Simulation summary

Mg3Y4Ru2 (P2/m), (110) slab, thickness t = 10.2 Å
functional: DFT-HSE06
average DOS within approximately ±0.2 eV of the Fermi level: 0.587 states/eV per atom